First-principles data

compound	symmetry	system	method	remark	result
PuS2Br2	C2/m	-	DFT-HSE06	-	calculated layer band gap 1.45 eV
NH4CsF2	Pnma	hydrogen monovacancy (V_H), crystallographic site 8d, x/a = 0.17, y/b = 0.55, z/c = 0.44	r²SCAN with HSE06 band edges	-	zero phonon line (electron capture at charge 0) 4.47 eV; relaxation energy (electron capture at charge 0) 2.51 eV; mean phonon energy (electron capture at charge 0) 108 meV; classical barrier to nonradiative capture (electron capture at charge 0) 0.38 eV; emission peak if radiative (electron capture at charge 0) 1.96 eV; emission width at 300 K (electron capture at charge 0) 1.24 eV
AsSe2	C2/m	(001) surface, ending in Se over Se and As	r²SCAN+rVV10	-	outer atoms move out from slab middle (Se) 0.02 Å
KC6O3NH2Cl2	P-1	vacancy-mediated potassium self-diffusion, ion charge: 1, path: the easiest	HSE06 on a learned potential's paths	-	migration barrier 0.35 eV
γ-tellurium(IV) oxide	-	substitutional aluminum impurity at the tellurium site (Al_Te)	r²SCAN with HSE06 band edges	further charges may be stable	zero phonon line (hole capture at charge -3) 3.41 eV; relaxation energy (hole capture at charge -3) 1.10 eV; mean phonon energy (hole capture at charge -3) 37 meV; classical barrier to nonradiative capture (hole capture at charge -3) 1.20 eV; emission peak if radiative (hole capture at charge -3) 2.31 eV; emission width at 300 K (hole capture at charge -3) 0.61 eV
KNa2P3O9	P-1	Cl on O's site, site 2i at 0.39 0.11 0.23	r²SCAN with HSE06 band edges	-	transition level above valence band (+1/-1) 4.50 eV; transition level below conduction band (+1/-1) 2.65 eV
ZrO2	Pca21	Cr on Zr's site	DFT-HSE06	-	emission width at 300 K (electron capture at charge 0) 0.80 eV
chalcostibite copper antimony disulphide	Pnma	(001) slab, terminated by CuS over S	r²SCAN+rVV10	-	outer atoms move out from slab middle (Cu) -0.44 Å; outer atoms move out from slab middle (S) 0.12 Å
perovskite GdTiO3	-	interstitial oxygen (O_i) diffusion, ion charge: -2, path: the easiest	HSE06 on a learned potential's paths	-	migration barrier 0.39 eV
SiC	F-43m	Cu migration by the interstitial mechanism, 3C, charge +1	DFT-r2SCAN	-	migration barrier (in all three dimensions) 1.72 eV
Y3Mg3RhCuZn	P-6	(11-20) slab, terminated by Y over Mg and, on the other side, terminated by Y over Y and RhCuZn	DFT-r2SCAN	-	mean surface energy 1.17 J/m²; mean tensile surface stress averaged over directions 0.6 N/m
Sc2Se3 (scandium sesquiselenide)	C2/c	(010) slab, terminated by ScSe2 over Sc2Se2	DFT-r2SCAN	-	tensile surface stress averaged over directions -0.4 N/m
BiSbS3	Pnma	vacancy-mediated bismuth self-diffusion, ion charge: 3, path: the easiest that leads in all three directions	r²SCAN+rVV10 on a learned potential's paths	-	migration barrier in all three directions by its own sites alone 2.25 eV
Ba4Nb0.75Ta1.25O9	P63/m	random alloy	DFT-r2SCAN	-	volume 17.7 Å³/atom
C3H4BN2Cl3	P-1	hydrogen monovacancy (V_H), 2i site, fractional coordinates 0.45, 0.73, 0.86, in equilibrium with the competing phases the host would decompose into	r²SCAN+rVV10 with HSE06 band edges	further charges may be stable	formation energy with Fermi level in mid gap 2.06 eV
La4IrPtAu2	P2/m	(001) slab, terminated by a half-occupied layer of Au over 2 La	DFT-r2SCAN	-	surface energy 0.80 J/m2